Computed values

Q: What does PBEsol give for Pt2Ni3B2 (space group C2/m)?
A: The Debye temperature from elastic constants is 366.2 K.